Computed values

crystal	symmetry	case	functional	calculated band gap [eV]
PF3	Ama2	-1.5% biaxial strain in the (100) plane	HSE06+D3	7.3